Simulation summary

We ran r2SCAN on FePdPtAu [#99] and found that its μ_0M_s is 0.76 T and its spin polarization ratio at the Fermi level is -47 %.
We ran r2SCAN on BaCu2Ga2 [#139] and found that its reflectivity for light of wavelength 450 nm is 52 %, its reflectivity for light of wavelength 550 nm is 57 %, its reflectivity for light of wavelength 633 nm is 64 % and its reflectivity for light of wavelength 650 nm is 65 %.
When MnRh4AuGa2 [#123] is calculated with r2SCAN, the Mn 3d PDOS at EF (states/eV/Mn atom) is 0.29, the Rh 4d PDOS at EF (states/eV/Rh atom) is 0.86, the Au 5d PDOS at EF (states/eV/Au atom) is 0.49, the Ga 4s PDOS at EF (states/eV/Ga atom) is 0.021 and the Ga 4p PDOS at EF (states/eV/Ga atom) is 0.14.
We ran r2SCAN on BaPtUO6 [#163] and found that its dNN(Pt–O) is 2.03 Å, its dNN(U–O) is 2.10 Å and its dNN(Ba–O) is 2.68 Å.
We ran HSE06 on Ti3SeBr4Cl3 [#143] and found that its calculated band gap is 2.2 eV.
We ran HSE06 on K3Bi2TiTe6 [C2/m] and found that its calculated minimum direct energy gap is 1.63 eV.
We ran r2SCAN on ordered Ba0.8125Sr0.1875 [#38] and found that its net magnetization is 0.0 μB per atom.
When C26H24Cl2CoN4O8 [#2] is calculated with r2SCAN+rVV10, the hole effective mass mh* at 13° to the [111] axis is 50 m₀.
We ran r2SCAN+rVV10 on TlSrCdBr5 [C2/c] and found that its ⟨V_Bader⟩(Tl) is 34.7 Å³, its ⟨V_Bader⟩(Sr) is 19.6 Å³, its ⟨V_Bader⟩(Cd) is 21.3 Å³ and its ⟨V_Bader⟩(Br) is 42.6 Å³.
When Ru2InSn [#225] is calculated with r2SCAN, the interband ε2 at 3 eV is 13 and the interband ε2 at 5 eV is 6.8.
When La2Ag3ZnIn4 [#115] is calculated with r2SCAN, the reflectance trough wavelength is 500 nm and the reflectance R(λ_dip) is 45 %.
We ran r2SCAN on Ca5PdIn4 [#123] and found that its unscreened Drude plasma energy is 5.76 eV, its smallest principal Drude plasma energy ħω_p is 5.39 eV, its lowest bulk plasmon energy is 10.64 eV, its plasmonic figure of merit −ε′/ε″ at 633 nm is 1.1, its solar absorptivity of the opaque material is 32 % and its visible light transmittance of a 10 nm film is 42 %.
When LiScW2O8 [C2/c] is calculated with HSE06, the calculated minimum direct energy gap is 4.97 eV, the calculated fundamental gap including spin–orbit effects is 4.89 eV and the calculated smallest same-k valence-to-conduction gap with SOC is 4.95 eV.
We ran r2SCAN on Li2ZrSe3 [#12] and found that its Pugh's ratio B/G is 1.53, its longitudinal sound velocity vL is 4.17 km s⁻¹, its speed of sound (transverse waves) is 2.46 km s⁻¹, its average sound velocity is 2.73 km s⁻¹, its Debye characteristic temperature is 296 K and its minimum lattice thermal conductivity is 0.67 W m-1 K-1.
We ran r2SCAN on Cr5Al [Cmmm] and found that its Cr 3d PDOS at EF (states/eV/Cr atom) is 0.015 and its Al 3p PDOS at EF (states/eV/Al atom) is 0.003.
We ran r2SCAN+rVV10 on PbCdGe2Cl8 [P-1] and found that its electric field gradient (EFG) Vzz at lead nuclei is -12.0 ×10²¹ V/m², its asymmetry parameter of the electric field gradient at Pb is 0.47, its electric field gradient (EFG) Vzz at cadmium nuclei is -6.98 ×10²¹ V/m², its asymmetry parameter of the electric field gradient at Cd is 0.19, its electric field gradient (EFG) Vzz at germanium nuclei is -7.52 ×10²¹ V/m² and its asymmetry parameter of the electric field gradient at Ge is 0.88.
When Ta6NbW2 [C2/m] is calculated with r2SCAN, the unscreened Drude plasma energy is 5.98 eV, the smallest principal Drude plasma energy ħω_p is 4.97 eV, the lowest bulk plasmon energy is 22.96 eV, the plasmonic figure of merit −ε′/ε″ at 633 nm is 0.03, the solar absorptivity of the opaque material is 35 % and the visible light transmittance of a 10 nm film is 26 %.
When NaBa2OsO6 [#225] is calculated with r2SCAN, the density of states at the Fermi level is 0.38 per eV per atom.
When V3(PO4)2 [#14] is calculated with r2SCAN+U, the Pugh's ratio B/G is 2.17, the longitudinal sound velocity vL is 5.60 km s⁻¹, the speed of sound (transverse waves) is 2.99 km s⁻¹, the average sound velocity is 3.34 km s⁻¹, the Debye characteristic temperature is 425 K and the minimum lattice thermal conductivity is 1.2 W m-1 K-1.
We ran r2SCAN on PmSmY2N4 [#10] and found that its effective mass of holes in the b direction is 0.48 m₀, its effective hole mass along a direction tilted 4° from the normal to the b–c plane is 0.51 m₀ and its effective mass of holes at 4° to the c-axis is 0.52 m₀.
When CoPt2Cu [#166] is calculated with r2SCAN, the calculated band gap is 0.0 eV.
We ran r2SCAN on BaPd2SnS4 [C2] and found that its average Bader charge of Ba is 1.54 e, its average Bader charge of Pd is 0.12 e, its average Bader charge of Sn is 1.38 e and its average Bader charge of S is -0.79 e.
We ran r2SCAN on BiScNpO6 [P-31c] and found that its μ_0M_s is 0.090 T.
When Ag14Mn2Te9 [#2] is calculated with r2SCAN+rVV10, the ΔEf is -0.1 eV atom⁻¹.
We ran r2SCAN on Pd12Pt3In [#123] and found that its average volume per atom is 15 Å³ per atom.
We ran r2SCAN+rVV10 on Y6Ge2Te3S [#12] and found that its density of states at the Fermi level is 0.32 per eV per atom.
When YIrAs [#189] is calculated with r2SCAN, the N(EF) with SOC is 0.37 per eV per atom.
We ran r2SCAN on KLiSeO3·2H2O [#1] and found that its occupation n_2p per O atom is 5.0 and its normalized first moment of the occupied O 2p projected density of states about the VBM is -2.88 eV.
We ran r2SCAN on ScMgMo [P4/nmm] and found that its ρλ product along the least favorable axis is 22.9 ×10⁻¹⁶ Ω m².
We ran r2SCAN on La4IrPt2 [#12] and found that its reflectance trough wavelength is 520 nm and its reflectance R(λ_dip) is 40 %.
We ran r2SCAN on Ti4VGa3 [I4/mmm] and found that its compression modulus is 137 GPa.
We ran r2SCAN on Ba2Pd4InSn3 [P-4m2] and found that its occupation n_5p per Ba atom is 6.0, its mean energy of the filled barium 5p states measured from the Fermi level is -13.50 eV, its occupation n_4d per Pd atom is 9.4, its mean energy of the filled palladium 4d states measured from the Fermi level is -3.08 eV, its occupation n_5s per In atom is 1.4 and its mean energy of the filled indium 5s states measured from the Fermi level is -5.38 eV.